## TiVO4 (space group P21/m), (010) surface, 11.0 Å film
DFT-PBEsol results
surface energy: 0.37 J/m2

## ordered Rb2Se0.5Te0.5 (space group R-3m), (11-20) slab, film thickness 5.8 Å
DFT-PBEsol results
surface energy: 0.19 J/m2

## UPd2Ge2 (space group I4/mmm), (100) slab, film thickness 6.1 Å
DFT (LDA) results
remark: not the ground state; doubtful: it includes the strain energy of another functional's geometry
surface energy: 1.78 J/m2

## TaNiB (space group Cmcm), (001) slab, film thickness 9.1 Å
r2SCAN+rVV10 results
remark: doubtful: it includes the strain energy of another functional's geometry
surface energy: 3.59 J/m2

## SrIr4Ga2Ge4 (space group I-42m), (001) slab, film thickness 4.5 Å
DFT (LDA) results
remark: doubtful: it includes the strain energy of another functional's geometry
surface energy: 1.93 J/m2

## WMo2Co2 (space group I4mm), (100) slab, film thickness 10.8 Å
DFT-r2SCAN results
surface energy: 3.20 J/m2

## MgIrP (space group Pnma), (100) surface, 9.5 Å film
DFT-r2SCAN results
surface energy: 1.34 J/m2

## rock-salt SrPo, (001) slab, film thickness 6.8 Å
DFT (LDA) results
remark: doubtful: it includes the strain energy of another functional's geometry
surface energy: 0.39 J/m2

## Rh2Pd (space group I4/mmm), (100) surface, 6.7 Å film
DFT-PBEsol results
surface energy: 2.53 J/m2

## WRh3 (space group P63/mmc), (10-11) slab, film thickness 12.7 Å
PET-OMAD-S (machine-learned potential) results
surface energy: 2.92 J/m2

## CaMg5Cu2 (space group Immm), (010) slab, film thickness 12.3 Å
DFT-PBEsol results
surface energy: 0.83 J/m2

## AuAsTe4 (space group C2/m), (010) slab, film thickness 4.2 Å
BLYP results
remark: doubtful: it includes the strain energy of another functional's geometry
surface energy: 0.13 J/m2

## ordered In0.8Al0.2Sb (space group I-4m2), (100) slab, film thickness 6.9 Å
DFT (LDA) results
remark: doubtful: it includes the strain energy of another functional's geometry
surface energy: 0.57 J/m2

## ordered PbS0.75Se0.25 (space group Pmmn), (100) slab, film thickness 10.5 Å
DFT-r2SCAN results
surface energy: 0.52 J/m2

## Cd2ZnSe3 (space group P3m1), (11-20) slab, film thickness 6.3 Å
DFT-HSE06 results
surface energy: 0.33 J/m2

## Cr3Si4 (space group I4/mmm), (110) slab, film thickness 6.4 Å
DFT-r2SCAN results
surface energy: 1.90 J/m2

## TiTaMoAl (space group P4mm), (110) slab, film thickness 6.9 Å
DFT-PBEsol results
surface energy: 2.44 J/m2

## Nb2Mo2CN3 (space group P2/m), (110) slab, film thickness 10.2 Å
HSEsol results
remark: doubtful: it includes the strain energy of another functional's geometry
surface energy: 2.84 J/m2

## Y2CuGa (space group Fm-3m), (110) slab, film thickness 9.9 Å
DFT-HSE06 results
remark: doubtful: it includes the strain energy of another functional's geometry
surface energy: 1.17 J/m2

## Ag3Cu (space group P4/nmm), (100) slab, film thickness 7.1 Å
DFT-PBEsol results
surface energy: 1.29 J/m2

## La2Pd2In (space group P4/mbm), (100) slab, film thickness 7.8 Å
DFT-r2SCAN results
surface energy: 1.21 J/m2

## USbS (space group P4/nmm), (100) slab, film thickness 6.0 Å
DFT (LDA) results
remark: doubtful: it includes the strain energy of another functional's geometry
surface energy: 1.03 J/m2

## HfNbNiSi2 (space group C2/m), (010) slab, film thickness 7.6 Å
DFT-HSE06 results
remark: doubtful: it includes the strain energy of another functional's geometry
surface energy: 2.59 J/m2

## ordered Mg0.5Cd0.5S0.5Se0.5 (space group Pm), (010) slab, film thickness 18.7 Å
DFT-HSE06 results
surface energy: 0.44 J/m2

## Sc2VC2 (space group C2/c), (010) slab, film thickness 9.7 Å
WC results
surface energy: 2.38 J/m2

## ordered CdS0.4Se0.2Te0.4 (space group Cm), (010) slab, film thickness 8.7 Å
Stillinger-Weber (force field) results
surface energy: 0.71 J/m2

## TlCl (space group Fm-3m), (110) surface, 11.2 Å film
PET-MAD-S 1.6 (machine-learned potential) results
surface energy: 0.21 J/m2

## HfZrCSi (space group P4/mmm), (110) surface, 12.5 Å film
SevenNet-0 (machine-learned potential) results
surface energy: 0.81 J/m2

## Ti3AlO (space group Cmcm), (110) slab, film thickness 5.8 Å
SevenNet-l3i5 (machine-learned potential) results
surface energy: 1.47 J/m2

## Mg2Y3Ag (space group P4/mmm), (110) surface, 7.8 Å film
DFT-r2SCAN results
surface energy: 1.07 J/m2

## ordered SnSi1.5Ge1.5C (space group I-4m2), (100) slab, film thickness 7.5 Å
DFT (LDA) results
remark: doubtful: the cells may differ in a second way, such as a distortion that only some of them made, so their differences needn't come from the stated change
surface energy: 1.21 J/m2

## TiFe2Al (space group Fm-3m), (110) surface, 4.1 Å film
EAM (force field) results
surface energy: 1.50 J/m2